Task: estimate the r2SCAN meta-GGA result for the dilute point defect O_N in TiVN2 (space group No. 123) (remark: with a chemical potential of -2.14 eV for the replaced atom).
Answer: dissolution energy from the elemental solute -4.11 eV

Task: estimate the r2SCAN meta-GGA result for a dilute Sn solute in Mg17Al12 (space group No. 217) (remark: it replaces Al; with a chemical potential of 0.0 eV for the replaced atom).
Answer: dissolution energy from the elemental solute 0.08 eV

Q: What does r2SCAN meta-GGA give for a dilute S solute in SrAl4 (space group No. 139) (remark: it replaces Al; with a chemical potential of -0.2 eV for the replaced atom)?
A: The dissolution energy from the elemental solute is -1.06 eV.

Q: What does r2SCAN meta-GGA give for a dilute Cu solute in Ta3Al2C (space group No. 213) (remark: it replaces Al; with a chemical potential of -0.42 eV for the replaced atom)?
A: The dissolution energy from the elemental solute is -0.23 eV.

Q: What does r2SCAN meta-GGA give for a dilute V solute in α′-FeCo (remark: it replaces Fe; with a chemical potential of -0.43 eV for the replaced atom)?
A: The dissolution energy from the elemental solute is 0.09 eV.

Q: What does r2SCAN meta-GGA give for a dilute Rh solute in Ti3O (space group No. 163) (remark: it replaces Ti; with a chemical potential of -0.14 eV for the replaced atom)?
A: The dissolution energy from the elemental solute is 0.39 eV.

Q: What does r2SCAN meta-GGA give for a dilute La solute in hexagonal Mn3Ge (space group P63/mmc) (remark: it replaces Mn; with a chemical potential of -0.05 eV for the replaced atom)?
A: The dissolution energy from the elemental solute is 2.29 eV.

Q: What does r2SCAN meta-GGA give for a dilute Si solute in Co3B (space group No. 62) (remark: it replaces Co; with a chemical potential of 0.0 eV for the replaced atom)?
A: The dissolution energy from the elemental solute is -0.11 eV.

Q: What does r2SCAN meta-GGA give for a dilute Si solute in filled β-Mn-type Mo3Pd2N (remark: it replaces Pd; with a chemical potential of -0.17 eV for the replaced atom)?
A: The dissolution energy from the elemental solute is -1.58 eV.

Q: What does r2SCAN meta-GGA give for a dilute La solute in Cu3Ag (space group P4/mmm) (remark: it replaces Ag; with a chemical potential of 0.0 eV for the replaced atom)?
A: The dissolution energy from the elemental solute is 0.89 eV.

Task: estimate the r2SCAN meta-GGA result for a dilute Sc solute in AlTi7N8 (space group No. 225) (remark: it replaces Al; with a chemical potential of -2.23 eV for the replaced atom).
Answer: dissolution energy from the elemental solute -4.40 eV

Task: estimate the r2SCAN meta-GGA result for a dilute Rh solute in Co2AlSi2 (space group No. 164) (remark: it replaces Co; with a chemical potential of -0.8 eV for the replaced atom).
Answer: dissolution energy from the elemental solute -1.21 eV

Q: What does r²SCAN+rVV10 give for a dilute Au solute in Hf3Te2 (space group No. 139) (remark: it replaces Te; with a chemical potential of -1.77 eV for the replaced atom)?
A: The dissolution energy from the elemental solute is 0.46 eV.

Q: What does r2SCAN meta-GGA give for a dilute Ag solute in V2AlC MAX phase (space group P63/mmc) (remark: it replaces Al; with a chemical potential of -0.67 eV for the replaced atom)?
A: The dissolution energy from the elemental solute is 0.74 eV.

Q: What does r2SCAN meta-GGA give for a dilute P solute in G-phase Ti6Ni16Si7 (remark: it replaces Si; with a chemical potential of -1.51 eV for the replaced atom)?
A: The dissolution energy from the elemental solute is -1.92 eV.

Q: What does r2SCAN meta-GGA give for a dilute Mn solute in BaAu2 (space group No. 191) (remark: it replaces Au; with a chemical potential of -0.87 eV for the replaced atom)?
A: The dissolution energy from the elemental solute is 0.45 eV.